Simulation summary

With GGA-PBEsol, we obtain for tetragonal NaGaTe2 (P-4m2, No. 115) (-1% biaxial strain in the (001) plane) an onset of strong absorption (10 per μm) of 2.321 eV, a reflectance at 589 nm of 27.60 %, a refractive index at 589 nm of 3.200, an extinction coefficient at 589 nm of 0.197, a refractive index at 193 nm of 1.445 and an extinction coefficient at 193 nm of 2.157.

With r2SCAN50, we obtain for AuNCO (Pm) (on the lattice of AgNCO) an onset of strong absorption (10 per μm) of 4.028 eV, a reflectance at 589 nm of 17.91 %, a refractive index at 589 nm of 2.468, an extinction coefficient at 589 nm of 0.000, a refractive index at 193 nm of 2.564 and an extinction coefficient at 193 nm of 1.645.

Calculations on tetragonal ordered Cs0.5K0.5CaP (P4mm, No. 99) with HSE yield an onset of strong absorption (10 per μm) of 2.991 eV, a reflectance at 589 nm of 18.97 %, a refractive index at 589 nm of 2.543, an extinction coefficient at 589 nm of 0.000, a refractive index at 193 nm of 1.033 and an extinction coefficient at 193 nm of 1.405.

With GGA-PBEsol, we obtain for cubic tricesium hexafluoroscandate (Cs3ScF6) (Fm-3m, No. 225) (on the lattice of Rb3ScF6) an onset of strong absorption (10 per μm) of 7.662 eV, a reflectance at 589 nm of 5.813 %, a refractive index at 589 nm of 1.635, an extinction coefficient at 589 nm of 0.000, a refractive index at 193 nm of 1.874 and an extinction coefficient at 193 nm of 0.000.

With WC, we obtain for monoclinic ordered Mg0.5Hg0.25Zn0.25S (Cm, No. 8) an onset of strong absorption (10 per μm) of 2.630 eV, a reflectance at 589 nm of 21.94 %, a refractive index at 589 nm of 2.723, an extinction coefficient at 589 nm of 0.307, a refractive index at 193 nm of 2.156 and an extinction coefficient at 193 nm of 1.555.

Calculations on triclinic gallium chloride (GaCl3) (P-1, No. 2) (at 2 GPa) with DSH yield an onset of strong absorption (10 per μm) of 7.453 eV, a reflectance at 589 nm of 7.433 %, a refractive index at 589 nm of 1.750, an extinction coefficient at 589 nm of 0.000, a refractive index at 193 nm of 2.007 and an extinction coefficient at 193 nm of 0.000.

With HSE, we obtain for rhombohedral Ca3Sn2GeF18 (R32, No. 155) an onset of strong absorption (10 per μm) of 8.696 eV, a reflectance at 589 nm of 2.630 %, a refractive index at 589 nm of 1.387, an extinction coefficient at 589 nm of 0.000, a refractive index at 193 nm of 1.464 and an extinction coefficient at 193 nm of 0.000.

Calculations on monoclinic Te2O2SeS (Pm, No. 6) with r2SCAN+D3(BJ) yield an onset of strong absorption (10 per μm) of 2.452 eV, a reflectance at 589 nm of 33.69 %, a refractive index at 589 nm of 3.762, an extinction coefficient at 589 nm of 0.118, a refractive index at 193 nm of 1.139 and an extinction coefficient at 193 nm of 1.762.

With LAK, we obtain for cubic LiCu3ZrTe4 (P-43m, No. 215) an onset of strong absorption (10 per μm) of 2.215 eV, a reflectance at 589 nm of 34.22 %, a refractive index at 589 nm of 3.806, an extinction coefficient at 589 nm of 0.218, a refractive index at 193 nm of 2.216 and an extinction coefficient at 193 nm of 1.756.

With GGA-PBEsol, we obtain for orthorhombic Pb2ScBiSn2O9 (Cmmm, No. 65) an onset of strong absorption (10 per μm) of 2.814 eV, a reflectance at 589 nm of 25.38 %, a refractive index at 589 nm of 3.030, an extinction coefficient at 589 nm of 0.032, a refractive index at 193 nm of 1.977 and an extinction coefficient at 193 nm of 2.086.

Calculations on K2CaPbI6 (Fm-3m) with HSE yield an onset of strong absorption (10 per μm) of 4.074 eV, a reflectance at 589 nm of 10.91 %, a refractive index at 589 nm of 1.986, an extinction coefficient at 589 nm of 0.000, a refractive index at 193 nm of 1.600 and an extinction coefficient at 193 nm of 1.229.

With DD-RSH-CAM, we obtain for monoclinic Hf2TeOH2Br2 (Pm, No. 6) an onset of strong absorption (10 per μm) of 2.922 eV, a reflectance at 589 nm of 21.58 %, a refractive index at 589 nm of 2.735, an extinction coefficient at 589 nm of 0.003, a refractive index at 193 nm of 2.402 and an extinction coefficient at 193 nm of 1.689.

Calculations on orthorhombic PbGe2SSe2 (Imm2, No. 44) (at 4 GPa) with r²SCAN yield an onset of strong absorption (10 per μm) of 1.127 eV, a reflectance at 589 nm of 54.59 %, a refractive index at 589 nm of 5.234, an extinction coefficient at 589 nm of 2.691, a refractive index at 193 nm of 1.020 and an extinction coefficient at 193 nm of 1.877.

Calculations on Na4TaNb3N8 (P-4) with GGA-PBEsol yield an onset of strong absorption (10 per μm) of 2.781 eV, a reflectance at 589 nm of 24.77 %, a refractive index at 589 nm of 2.982, an extinction coefficient at 589 nm of 0.000, a refractive index at 193 nm of 1.849 and an extinction coefficient at 193 nm of 1.599.

With GGA-PBEsol, we obtain for tetragonal Ga2SSe2 (I41md, No. 109) (at 2 GPa) an onset of strong absorption (10 per μm) of 2.992 eV, a reflectance at 589 nm of 25.10 %, a refractive index at 589 nm of 3.004, an extinction coefficient at 589 nm of 0.105, a refractive index at 193 nm of 1.841 and an extinction coefficient at 193 nm of 2.388.

With evGW0@r2SCAN, we obtain for Ag4C4N4Te3S (Pm) (+3% biaxial strain in the (001) plane) an onset of strong absorption (10 per μm) of 3.762 eV, a reflectance at 589 nm of 12.54 %, a refractive index at 589 nm of 2.097, a refractive index at 193 nm of 1.938 and an extinction coefficient at 193 nm of 1.566.

Calculations on orthorhombic BeMg2SeTe2 (Imm2, No. 44) with r²SCAN yield an onset of strong absorption (10 per μm) of 4.050 eV, a reflectance at 589 nm of 18.78 %, a refractive index at 589 nm of 2.530, an extinction coefficient at 589 nm of 0.000, a refractive index at 193 nm of 2.022 and an extinction coefficient at 193 nm of 2.430.

Calculations on moissanite-6H (carborundum) (+1.5% shear strain between [1-100] and [11-20]) with HLE17 yield an onset of strong absorption (10 per μm) of 5.380 eV, a reflectance at 589 nm of 19.11 %, a refractive index at 589 nm of 2.554, an extinction coefficient at 589 nm of 0.000, a refractive index at 193 nm of 3.948 and an extinction coefficient at 193 nm of 0.891. When unstrained SiC (6H, P63mc) is measured, the refractive index is 2.58.

Calculations on ScY6GaN8 (P3m1) (on the lattice of ScIn6GaN8) with HSE yield an onset of strong absorption (10 per μm) of 4.311 eV, a reflectance at 589 nm of 18.20 %, a refractive index at 589 nm of 2.488, an extinction coefficient at 589 nm of 0.000, a refractive index at 193 nm of 2.797 and an extinction coefficient at 193 nm of 1.421.

With r²SCAN, we obtain for tetragonal caesium lead bromide an onset of strong absorption (10 per μm) of 3.223 eV, a reflectance at 589 nm of 14.35 %, a refractive index at 589 nm of 2.220, an extinction coefficient at 589 nm of 0.002, a refractive index at 193 nm of 1.607 and an extinction coefficient at 193 nm of 0.548.

With r²SCAN, we obtain for tetragonal CaPbMo2O8 (I-4, No. 82) an onset of strong absorption (10 per μm) of 3.325 eV, a reflectance at 589 nm of 16.77 %, a refractive index at 589 nm of 2.387, an extinction coefficient at 589 nm of 0.000 and a refractive index at 193 nm of 2.222.

Calculations on monoclinic Ba2SnO2Te2 (P21/m, No. 11) with HSE yield an onset of strong absorption (10 per μm) of 3.217 eV, a reflectance at 589 nm of 16.33 %, a refractive index at 589 nm of 2.357, an extinction coefficient at 589 nm of 0.001, a refractive index at 193 nm of 1.732 and an extinction coefficient at 193 nm of 1.682.

Calculations on monoclinic SrMgO4 (C2, No. 5) (+0.5% biaxial strain in the (100) plane) with r²SCAN yield an onset of strong absorption (10 per μm) of 4.055 eV, a reflectance at 589 nm of 8.809 %, a refractive index at 589 nm of 1.844, an extinction coefficient at 589 nm of 0.000, a refractive index at 193 nm of 1.994 and an extinction coefficient at 193 nm of 0.139.

Calculations on trigonal Li2AgF3 (P-3m1, No. 164) (at 1.5 GPa) with r²SCAN yield an onset of strong absorption (10 per μm) of 4.319 eV, a reflectance at 589 nm of 7.233 %, a refractive index at 589 nm of 1.736, an extinction coefficient at 589 nm of 0.000, a refractive index at 193 nm of 1.611 and an extinction coefficient at 193 nm of 0.677.

With r²SCAN, we obtain for coesite (silicon(IV) oxide) (+2% biaxial strain in the (100) plane, other dimensions held) an onset of strong absorption (10 per μm) of 8.231 eV, a reflectance at 589 nm of 4.999 %, a refractive index at 589 nm of 1.576, an extinction coefficient at 589 nm of 0.000, a refractive index at 193 nm of 1.723 and an extinction coefficient at 193 nm of 0.000. As measured, unstrained SiO2 (coesite, C2/c) has a refractive index of 1.596 (at 589 nm, mean index).

With GGA-PBEsol, we obtain for orthorhombic Ba2Sc2O5 (Pbam, No. 55) (at 8 GPa) an onset of strong absorption (10 per μm) of 4.399 eV, a reflectance at 589 nm of 15.28 %, a refractive index at 589 nm of 2.284, an extinction coefficient at 589 nm of 0.000, a refractive index at 193 nm of 2.339 and an extinction coefficient at 193 nm of 1.227.

Calculations on orthorhombic ordered KLi2Sb0.5As0.5 (Pmm2, No. 25) (+2.25% biaxial strain in the (001) plane, other dimensions held) with r²SCAN yield an onset of strong absorption (10 per μm) of 2.456 eV, a reflectance at 589 nm of 25.02 %, a refractive index at 589 nm of 2.992, an extinction coefficient at 589 nm of 0.160, a refractive index at 193 nm of 0.880 and an extinction coefficient at 193 nm of 1.433.

With r2SCAN+D3(BJ), we obtain for tetragonal AuCuBi2O2S2 (P-4m2, No. 115) (on the lattice of AgCuBi2O2S2) an onset of strong absorption (10 per μm) of 1.640 eV, a reflectance at 589 nm of 35.32 %, a refractive index at 589 nm of 3.653, an extinction coefficient at 589 nm of 0.970, a refractive index at 193 nm of 2.270 and an extinction coefficient at 193 nm of 2.207.

With B3PW91, we obtain for monoclinic InGaAl4Sb4P2 (Cm, No. 8) an onset of strong absorption (10 per μm) of 3.017 eV, a reflectance at 589 nm of 29.13 %, a refractive index at 589 nm of 3.340, an extinction coefficient at 589 nm of 0.127, a refractive index at 193 nm of 1.398 and an extinction coefficient at 193 nm of 2.968.

With r²SCAN, we obtain for monoclinic Cs2CdAsH (P21/m, No. 11) an onset of strong absorption (10 per μm) of 2.044 eV, a reflectance at 589 nm of 29.65 %, a refractive index at 589 nm of 3.257, an extinction coefficient at 589 nm of 0.632, a refractive index at 193 nm of 1.193 and an extinction coefficient at 193 nm of 1.298.

With r²SCAN, we obtain for hexagonal tricalcium diphosphide (Ca3P2) (P63/mmc, No. 194) an onset of strong absorption (10 per μm) of 2.573 eV, a reflectance at 589 nm of 24.13 %, a refractive index at 589 nm of 2.922, an extinction coefficient at 589 nm of 0.150, a refractive index at 193 nm of 1.388 and an extinction coefficient at 193 nm of 1.456.

With DD-RSH-CAM, we obtain for O3-NaScO2 (+6.75% shear strain between [0001] and [1-100]) an onset of strong absorption (10 per μm) of 8.372 eV, a reflectance at 589 nm of 7.277 %, a refractive index at 589 nm of 1.739, an extinction coefficient at 589 nm of 0.000, a refractive index at 193 nm of 1.959 and an extinction coefficient at 193 nm of 0.000.